DFT results

Task: estimate the r2SCAN+rVV10 result for monoclinic BaCaSn3O8 (space group Cm).
Answer: CBM effective mass 0.36 m₀

Q: What does GGA-PBEsol give for monoclinic ZnGa2Te2Se2 (space group C2)?
A: The CBM effective mass is 0.19 m₀.

Q: What does LDA give for rhombohedral CsRbSrTe2O8 (space group R3m)?
A: The CBM effective mass is 0.45 m₀.

Q: What does r²SCAN give for orthorhombic AuInSSe (space group I2_12_12_1) (remark: doubtful: this method may have relaxed the cell to another structure than the given one)?
A: The CBM effective mass is 0.17 m₀.